According to HISS, Al on Ga's site with added F near the interface of amorphous SiO2 on amorphous InGaZnO4 (model 2) (6.4 Å into the a-InGaZnO4 from interface 1) (remark: one site in one model; includes a wider rearrangement of the stack; its depth differs with its charge; not checked against measurements) has a passivation reaction energy (negative if exothermic) exchanging atoms with F2 molecules (Fermi level at mid-gap of amorphous InGaZnO4) of -1.76 eV and a passivation reaction energy (negative if exothermic) from HF, releasing 1/2 H2 (Fermi level at mid-gap of amorphous InGaZnO4) of 1.28 eV.
At the ωB97M-V//ωB97X-D3(BJ) level, Ir(acac)(CO)2 + NH3 → IrH(acac)(NH2)(CO)2 (gas-phase oxidative addition) (acac: acetylacetonate) shows a Eckart tunneling factor at the highest transition state (100 °C) of 3.8, a Eckart tunneling factor at the highest transition state (200 °C) of 2.2, a Eckart tunneling factor at the highest transition state (300 °C) of 1.7 and a Eckart tunneling factor at the highest transition state (400 °C) of 1.4.
At the LDA on r2SCAN+rVV10 geometries level, a freestanding (110)-oriented tetragonal Hf0.5Zr0.5O2 (P42/nmc) thin film with a thickness of 6 cation layers (indexed with a = 3.6 Å, b = 3.6 Å, c = 5.2 Å, alternating Hf/Zr layers, coverage of 3 H2O per 26 Å² surface cell on each side) (remark: not checked against measurements) shows an energy relative to the bulk monoclinic (P21/c) phase and free H2O at 0 K of -230.0 meV per cation and an energy of the crystal that it was cut from relative to the bulk monoclinic (P21/c) phase of 84.7 meV per cation.
At the r2SCAN with half a core hole level, an O atom (neighbours Ga at 1.81 Å (which has 4 O), Zn at 2.01 Å (4 O), In at 2.17 Å (6 O)) in amorphous 1:3:2 indium-gallium-zinc oxide (quenched, defect-free, sample ID 1, 1 eV broadening applied, energy calibrant: measured ZnO peak) (remark: such values missed their lab check; a learned potential made the glass) shows an onset of the O K-edge absorption (where the cross-section reaches 0.25 Mb) of 531.31 eV, a centroid of the O K-edge absorption (over 528 to 548 eV) of 539.01 eV, a peak energy of the O K-edge absorption (1st of 3 peaks) of 533.6 eV, a peak energy of the O K-edge absorption (2nd of 3 peaks) of 535.9 eV and a peak energy of the O K-edge absorption (3rd of 3 peaks) of 540.6 eV.